(101) surface of α-cristobalite SiO$_2$ with a single-silanol density of 4.9 nm⁻², O atom (in Cl3H2HfO3Ti; bonded to H and Hf; accepting an H bond from O) of the adsorbed product of the step Hf-O-H* + TiCl4 → Hf-O-TiCl3* + HCl (earlier: HfCl4 binds at O-H and loses Cl as HCl, then H2O replaces the grafted group's Cl with OH, releasing HCl (three times)), coverage = 0.61/nm2 | HSE06 ΔSCF on r²SCAN+rVV10 geometries (remark: its lab check passed, but had no case like this; the product may have lower forms) | core-level O 1s binding energy (from the vacuum level of the adsorbate-free surface, calibrated to one measured line) 538.18 eV | core-level O 1s binding-energy shift (relative to the substrate's own line) 0.23 eV